DFT results

compound	symmetry	system	functional	remark	pair binding energy (positive when binding is favorable) [eV]
Al	Fm-3m, No. 225	interstitial N paired with Co substituting for Al, cell with 108 lattice sites, defect–defect distance 3.46 Å, 2 bridging host atoms, N 4-fold coordinated to Al	PBEsol on rescaled r²SCAN geometries	not checked against measurements; may not be converged with the k-mesh	-0.016
Mo	Im-3m, No. 229	defect pair of copper and off-center fluorine, each replacing one molybdenum atom,, supercell of 108 sites, pair distance 3.72 Å, ideal sites 4.46 Å apart, 3 shared host neighbours, F with 5 neighbouring Mo	r²SCAN	this method missed its lab check on indium's pairs in Cu and Ag; may include binding to the vacancy beside F; the interaction reaches far, so further shells and periodic images may matter	0.087
CuAl2	I4/mcm, No. 140	interstitial O paired with Si substituting for Cu, θ-type cell of 96 sites, r = 3.82 Å, 1 common host neighbour, 4 Al around O	RPBE on rescaled r²SCAN geometries	not checked against measurements; the lone Si has another site of nearly the same energy	-0.072
Ir	Fm-3m, No. 225	interstitial H paired with Ti substituting for Ir, cell with 108 lattice sites, defect–defect distance 4.30 Å, 1 bridging host atom, H 6-fold coordinated to Ir	PBEsol on rescaled r²SCAN geometries	not checked against measurements	0.035